Computed values

* Ca single atom + V_S(top) in free-standing 1T-SnS$_{2}$ monolayer: r²SCAN+rVV10 (remark: not checked against measurements; a trap on the path costs more to leave; from below, a trap on the path costs more to leave) ΔE‡ for downward passage through the sheet, relative to the landing site on the upper face 1.25 eV, through-layer migration barrier for an atom landing on the lower face, relative to its landing site 1.72 eV
* single P atom on free-standing monolayer 1H-MoS$_{2}$ with O substituting one S in the top layer: r²SCAN+rVV10 (remark: r2SCAN+rVV10 missed the one such barrier measured; bonds of the sheet break open; a trap on the path costs more to leave; the atom probably desorbs more easily than it passes) ΔE‡ for passage from above, landing-site reference 3.49 eV, activation energy for crossing the sheet upward from its landing site 3.40 eV